Computed values

trigonal F4Mg15NO14Ti2 in #164; DFT-r2SCAN; variation of reflectance R with polarisation at 555 nm 15 points
rhombohedral Mg3N2O2Ta in #166; DFT-r2SCAN; variation of reflectance R with polarisation at 555 nm 15 points
rhombohedral F3O3Sb2 in #155; DFT-r2SCAN; variation of reflectance R with polarisation at 555 nm 9 points
RbK3Mg2Sb2 in P4mm; DFT-r2SCAN; variation of reflectance R with polarisation at 555 nm 5 points